{"formula": "La2Sn2O7 pyrochlore", "case": "Cu_Sn defect, site fraction 1/8", "xc": "BEEF-vdW", "computed max. energy gap near EF [eV]": 2.065, "computed ε(lowest unoccupied) − ε(highest occupied) [eV]": 0.225, "lab value": "undoped La2Sn2O7 (pyrochlore, Fd-3m): band gap = 4.5 eV"}
{"formula": "Rh-Cu-Zn compound Rh2Cu2Zn3", "sg": "R-3m", "xc": "optPBE-vdW", "average DOS within approximately ±0.4 eV of the Fermi level [states/eV per atom]": 0.484}
{"formula": "Cu2BiO3", "sg": "P21/c", "xc": "r2SCAN", "elastic Debye temperature θD [K]": 242.4}
{"formula": "Ru-Co-Al compound RuCoAl", "sg": "Cmcm", "case": "(001)-oriented surface, d_slab = 8.5 Å", "xc": "LDA", "remark": "doubtful: it includes the strain energy of another functional's geometry", "E_surf [J/m²]": 2.4}
{"formula": "Sr-Rh-Ga compound Sr2RhGa", "sg": "R3m", "xc": "PBEsol", "average DOS within approximately ±0.4 eV of the Fermi level [states/eV per atom]": 0.771}
{"formula": "Au-Ag compound Au8Ag", "case": "(110) thin film, slab thickness ca. 12 Å, Miller indices {100} in the underlying cubic lattice, Pt substitution at the outermost Au positions", "xc": "PBEsol", "workfunction [eV]": 5.9}
{"formula": "molybdenum oxide (MoO2)", "sg": "Fm-3m", "case": "(311)-oriented surface, d_slab = 8.9 Å", "xc": "r2SCAN", "maximum site-projected spin moment [μ_B]": 1.428}
{"formula": "Ru-Pt compound RuPt2", "sg": "I4/mmm", "case": "(001)-oriented surface, d_slab = 11.7 Å", "xc": "PET-OMAD-S (machine-learned potential)", "E_surf [J/m²]": 1.8}
{"formula": "Pu-Rh-In compound Pu2Rh2In", "sg": "P4/mbm", "case": "(100)-oriented surface, d_slab = 3.7 Å", "xc": "r2SCAN", "average DOS within approximately ±0.2 eV of the Fermi level [states/eV per atom]": 1.106, "degree of spin polarisation around EF [%]": 50.02, "maximum site-projected spin moment [μ_B]": 4.864}
{"formula": "Co-Pt-Ni compound Co3PtNi2", "case": "(100) thin film, thickness ≈ 11 Å, indices referred to the ordered cell", "xc": "HISS", "total magnetic moment per atom [μB/atom]": 1.3}
{"formula": "CrB-type WB", "xc": "r2SCAN", "cell length a [Å]": 3.161, "cell length b [Å]": 8.454, "lattice parameter c [Å]": 3.097, "lab value": "a = 3.19 Å (oC8, on the paper's own axes)"}
{"formula": "MgHf2In3", "sg": "Cmmm", "case": "Li substituting for Mg, 1 in 6", "xc": "PBEsol", "average DOS within approximately ±0.4 eV of the Fermi level [states/eV per atom]": 0.375}
{"formula": "Hf2VSnS8", "sg": "P2/m", "xc": "HSE06+D3(BJ)", "remark": "doubtful: it includes the strain energy of another functional's geometry", "formation energy from the elements [eV per atom]": -1.3}
{"formula": "Yb-In compound YbIn3", "case": "(111) thin film, thickness ≈ 8 Å, Sn substituted for the outermost In", "xc": "MS-B86bl", "remark": "doubtful", "average DOS within approximately ±0.2 eV of the Fermi level [states/eV per atom]": 0.198}
{"formula": "Fe-Ir compound FeIr3", "sg": "P4/mmm", "case": "Pd_Fe defect, site fraction 1/8", "xc": "PBEsol", "substitutional energy [eV]": 0.8}
{"formula": "SnB2O3F2", "sg": "P31m", "case": "Al_Sn defect, site fraction 1/8", "xc": "r2SCAN+rVV10", "net spin magnetic moment per cell [μ_B]": 1, "maximum site-projected spin moment [μ_B]": 0.191}
{"formula": "Ga4Al2As5P", "sg": "C222", "xc": "PBEsol", "bulk modulus B [GPa]": 73}
{"formula": "Y2Sc5InN8", "sg": "C2/m", "case": "neutral N vacancy (next to 3 Sc and 3 Y), 32-atom cell, from the pure elements", "xc": "PBEsol", "formation energy [eV]": 3.6}
{"formula": "V4ZnGeC2", "sg": "P-6m2", "case": "B_C defect, site fraction 1/8", "xc": "SevenNet-0 (machine-learned potential)", "substitutional energy [eV]": 0.5}
{"formula": "Ta-Nb compound Ta11Nb", "sg": "Cmmm", "case": "(010)-oriented surface, d_slab = 20.9 Å", "xc": "HSE06", "remark": "doubtful: it includes the strain energy of another functional's geometry", "E_surf [J/m²]": 2.6}
{"formula": "Mg-Pd-Zn compound Mg2PdZn5", "sg": "I4/mmm", "case": "Cu_Mg defect, site fraction 1/8", "xc": "MS1", "remark": "doubtful: the k-mesh, or the interpolation on it, may be too coarse", "average DOS within approximately ±0.4 eV of the Fermi level [states/eV per atom]": 0.266}
{"formula": "Sc3ZrGe2C2", "sg": "P3m1", "case": "Ti substituting for Sc (site 1 of 3), 1 in 12", "xc": "r2SCAN", "cell length a [Å]": 3.323, "lattice parameter c [Å]": 13.71, "average distance from the dopant site to its 3 nearest neighbors [Å]": 2.153, "relative variation of the volume per atom [%]": -1.332}
{"formula": "Nb3V2C2N3", "sg": "P3m1", "case": "neutral N vacancy (next to 6 Nb), 40-atom cell", "xc": "HSE06", "average DOS within approximately ±0.4 eV of the Fermi level [states/eV per atom]": 0.376}
{"formula": "BaTiO3", "sg": "C2/m", "case": "(001) surface, 6.0 Å film", "xc": "GAM", "valence band maximum below the vacuum level [eV]": 5.4}
{"formula": "calcium cadmium iodide (Ca2CdI6)", "sg": "C2/m", "xc": "r2SCAN+D3(BJ)", "formation energy from the elements [eV per atom]": -1.7}
{"formula": "scandium zinc aluminum germanide (Sc3ZnAl3Ge2)", "sg": "P-62m", "case": "(10-10)-oriented surface, d_slab = 11.7 Å", "xc": "PBEsol", "average DOS within approximately ±0.2 eV of the Fermi level [states/eV per atom]": 0.392}
{"formula": "Ru-Co-Al compound Ru2CoAl3", "sg": "P4/mmm", "case": "(101)-oriented surface, d_slab = 11.1 Å", "xc": "PBEsol", "E_surf [J/m²]": 2.8}
{"formula": "ordered Al0.5In0.25Ga0.25Te0.5Se0.5", "sg": "Pm", "xc": "HSE06+D3", "average distance from In to its 4 nearest neighbors [Å]": 2.776, "average distance from Al to its 4 nearest neighbors [Å]": 2.557}
{"formula": "ordered Sn0.4375Si0.5625", "sg": "Cm", "case": "B_Si defect (site 3 of 9), site fraction 1/27", "xc": "r2SCAN", "remark": "doubtful: it includes the strain energy of another functional's geometry", "substitutional energy [eV]": 0.7}
{"formula": "rhodium indium phosphide (Rh2InP)", "sg": "Pmmn", "case": "(100)-oriented surface, d_slab = 3.5 Å", "xc": "LDA", "remark": "doubtful", "average DOS within approximately ±0.2 eV of the Fermi level [states/eV per atom]": 0.395}
{"formula": "cadmium lead oxide (CdPbO3)", "sg": "R-3", "xc": "MACE-MPA-0 (machine-learned potential)", "frequency of the lowest Γ-point optical mode (negative values denote imaginary frequencies) [cm⁻¹]": 80.24}
{"formula": "ZrSHBr", "case": "neutral Zr vacancy in a sheet, 48-atom cell, from the pure elements", "xc": "PET-OMat-S (machine-learned potential)", "formation energy [eV]": 4.5}